Simulation summary

At the DFT-PBEsol level, NiAs-type magnesium telluride (space group P6₃/mmc) shows an incompressibility of 50 GPa.

According to r2SCAN+rVV10, rhombohedral oxonium nitrate ((H₃O)NO₃) (space group R3) has an incompressibility of 18 GPa.